Within PBEsol (partly with r2SCAN force constants) + T-matrix and Boltzmann transport, C on O's site in rutile SnO2 (P42/mnm) (charge -1, 1 unpaired electron, no free-carrier scattering, 1e20 defects/cm³, averaged over directions) (remark: the same calculation in r2SCAN missed its lab check on dopants that give free carriers; leaves out scattering by the defect's spin or reorientation) is found to have a lattice thermal conductivity at 300 K (with only the defect's mass change) of 38.2 W/(m K). N substituting for O close to the interface between amorphous Al<sub>2</sub>O<sub>3</sub> and bixbyite In<sub>2</sub>O<sub>3</sub>(001) (located in bixbyite-type In<sub>2</sub>O<sub>3</sub> at a distance of 2.5 Å from interface 1) was studied in HSE (remark: one site in one model; includes a wider rearrangement of the stack; an unsure charge correction; this method missed its lab check), where its transition level above valence band of bixbyite In2O3 (+5/+4) equals 0.99 eV and its transition level above valence band of bixbyite In2O3 (+4/0) equals 1.85 eV. Within PBEsol ΔSCF on r2SCAN+rVV10 geometries, a surface O atom (bonded to H and 3 La; donating an H bond to Cl; 0.4 Å above the adsorbate-free surface's top heavy atom) beside reacted HCl (split into Cl (on La) and H (on O)) on bare hexagonal La<sub>2</sub>O<sub>3</sub>(0001) surface (adsorbed at an areal density of 0.83/nm²) (remark: its lab check passed, but had no case like this; the substrate's O line converged slowly; other products may be lower; a little less sure, as it converged slowly) is found to have a core-level O 1s binding-energy shift (relative to the substrate's own line) of 2.29 eV. Within G0W0@ωB97X-D3(BJ)//ωB97X-D3(BJ), gaseous SiHClI (name: chloroiodosilyl radical) (remark: not checked against measurements) is found to have a binding energy of occupied level 13 (counted from the highest, with levels of like energy grouped) of 21.8 eV and a binding energy of occupied level 14 (counted from the highest, with levels of like energy grouped) of 25.7 eV.